Simulation summary

Q: What does r2SCAN+rVV10 give for a free-standing (111) film of 5 cation layers cut from polar orthorhombic (Pca21) HfO2 (polar axis c, with 2 × (OH⁻ added on the positive face and H⁺ added on the negative face) per 45 Å² cell) (remark: not checked against measurements; includes the effect of the field from its faces' net charge)?
A: The excess stress per face along the cell's 7.11 Å edge (positive if tensile) is 3.48 N/m, the excess stress per face perpendicular to the cell's 7.11 Å edge (positive if tensile) is 3.09 N/m and the magnitude of the shear excess stress per face along the cell's 7.11 Å edge is 1.20 N/m.